| Crystal | Space group | Functional | Result |
|---|---|---|---|
| Al1 Nb1 O4 | F-43m, #216 | r2SCAN meta-GGA | density ρ 2.158 g/cm³; mean nearest-neighbor separation 1.761 Å; a 8.271 Å; shortest Al nearest-neighbor distance 1.746 Å |
| ordered Mg0.75Cd0.25As2 | C222, #21 | r2SCAN meta-GGA | density ρ 4.438 g/cm³; mean nearest-neighbor separation 2.527 Å; a 11.22 Å; lattice parameter b 11.31 Å; unit-cell edge length c 4.627 Å; average distance from Cd to its 4 nearest neighbors 2.712 Å |